formula, system, functional, remark, "infrared intensity (per cell, field normal to the surface) [km/mol]"
α-cristobalite SiO2(101) slab bearing 4.9 single silanols (≡Si-OH) per square nanometer of surface, "band of the bend of OH bonded to Si (mixed with the Si-O stretch of OH bonded to Si; the higher in wavenumber of 2 such; one mode per cell) at the reacting site after the step In-O-H* + HfCl4 → In-O-HfCl3* + HCl (earlier: InMe3 binds at O-H and loses Me as CH4, then H2O replaces the grafted group's Me with OH, releasing CH4 (twice)), 1.6 nm² per periodic cell", rev-vdW-DF2, not checked against measurements; the product may have lower forms, 4.9